First-principles data

hybrid DFT (HSE06) run on monoclinic HfO2 (space group P21/c), Nb on Hf's site next to a vacancy of Hf (remark: Nb_Hf–v_Hf can rearrange into a lower defect) finished: net spin moment at charge -3 = 0 Bohr magnetons